Q: What does DFT-r2SCAN give for Pt$_3$PdRhBa (P$\bar{6}$m2)?
A: The width of the energy window where the principal components of Re ε differ in sign is 0.00 eV, the C* (CIE L*C*h) is 1, the lightness in CIE L*a*b* colour space is 83, the a* (CIE 1976 L*a*b*) is 1, the CIELAB b* is 0.00 and the minimum ħω_p over polarizations is 3.62 eV.

Q: What does DFT-r2SCAN give for Ga$_8$Ca$_3$ (Immm)?
A: The width of the energy window where the principal components of Re ε differ in sign is 0.12 eV, the C* (CIE L*C*h) is 1, the lightness in CIE L*a*b* colour space is 80, the a* (CIE 1976 L*a*b*) is 1, the CIELAB b* is 1 and the minimum ħω_p over polarizations is 1.73 eV.

Q: What does DFT-r2SCAN give for Pd$_3$Po$_2$ (R32)?
A: The width of the energy window where the principal components of Re ε differ in sign is 0.00 eV, the C* (CIE L*C*h) is 12, the lightness in CIE L*a*b* colour space is 81, the a* (CIE 1976 L*a*b*) is -1, the CIELAB b* is 12 and the minimum ħω_p over polarizations is 3.54 eV.

Task: estimate the DFT-r2SCAN result for NiLi$_2$Ge$_3$ (P6$_3$/mmc).
Answer: width of the energy window where the principal components of Re ε differ in sign 0.00 eV, C* (CIE L*C*h) 3, lightness in CIE L*a*b* colour space 84, a* (CIE 1976 L*a*b*) 0.00, CIELAB b* 3 and minimum ħω_p over polarizations 3.84 eV

Task: estimate the DFT-r2SCAN result for Al$_2$RhLi (Fm$\bar{3}$m).
Answer: width of the energy window where the principal components of Re ε differ in sign 0.00 eV, C* (CIE L*C*h) 28, lightness in CIE L*a*b* colour space 72, a* (CIE 1976 L*a*b*) 25, CIELAB b* 10 and minimum ħω_p over polarizations 7.35 eV

Q: What does DFT-r2SCAN give for PbCdMg (P4mm)?
A: The width of the energy window where the principal components of Re ε differ in sign is 0.00 eV, the C* (CIE L*C*h) is 0.00, the lightness in CIE L*a*b* colour space is 93, the a* (CIE 1976 L*a*b*) is 0.00, the CIELAB b* is 0.00 and the minimum ħω_p over polarizations is 6.13 eV.

Task: estimate the DFT-r2SCAN result for SrPt2Al2 (I4/mmm).
Answer: width of the energy window where the principal components of Re ε differ in sign 0.00 eV, C* (CIE L*C*h) 20, lightness in CIE L*a*b* colour space 85, a* (CIE 1976 L*a*b*) -2, CIELAB b* 20 and minimum ħω_p over polarizations 5.21 eV

Q: What does DFT-r2SCAN give for Nb2Se (P4/nmm)?
A: The width of the energy window where the principal components of Re ε differ in sign is 0.00 eV, the C* (CIE L*C*h) is 6, the lightness in CIE L*a*b* colour space is 75, the a* (CIE 1976 L*a*b*) is 2, the CIELAB b* is 5 and the minimum ħω_p over polarizations is 1.60 eV.

Task: estimate the DFT-r2SCAN result for β-strontium disilicide (I4$_1$/amd).
Answer: width of the energy window where the principal components of Re ε differ in sign 0.00 eV, C* (CIE L*C*h) 13, lightness in CIE L*a*b* colour space 72, a* (CIE 1976 L*a*b*) 9, CIELAB b* 10 and minimum ħω_p over polarizations 2.86 eV

Q: What does DFT-r2SCAN give for C14 Os$_2$Y?
A: The width of the energy window where the principal components of Re ε differ in sign is 0.00 eV, the C* (CIE L*C*h) is 4, the lightness in CIE L*a*b* colour space is 83, the a* (CIE 1976 L*a*b*) is 3, the CIELAB b* is 3 and the minimum ħω_p over polarizations is 3.79 eV.

Task: estimate the DFT-r2SCAN result for Pd$_3$Lu$_2$Ca (P4/mmm).
Answer: width of the energy window where the principal components of Re ε differ in sign 0.00 eV, C* (CIE L*C*h) 21, lightness in CIE L*a*b* colour space 81, a* (CIE 1976 L*a*b*) 5, CIELAB b* 20 and minimum ħω_p over polarizations 5.73 eV

Q: What does DFT-r2SCAN give for AcAlI (P-3m1)?
A: The width of the energy window where the principal components of Re ε differ in sign is 0.36 eV, the C* (CIE L*C*h) is 7, the lightness in CIE L*a*b* colour space is 65, the a* (CIE 1976 L*a*b*) is -6, the CIELAB b* is 4 and the minimum ħω_p over polarizations is 0.61 eV.